Simulation summary

interstitial-type H defect near the interface of an orthorhombic Hf0.5Zr0.5O2(100) layer on non-crystalline Al2O3, 3.6 Å into the amorphous Al2O3 from interface 1, bonded to 1 O at charge +1, bonded to 2 Al at charge -1 | HSE06 (remark: one site in one model; one charge is only metastable; includes a wider rearrangement of the stack; this method missed its lab check; includes rebonding) | vertical level above valence band of orthorhombic Hf0.5Zr0.5O2 (charge 0 to +1): 0.65 eV | relaxation energy after the vertical transition (charge 0 to +1): 5.01 eV | mass-weighted displacement ΔQ between the charge states (+1/0): 12.1 amu^½ Å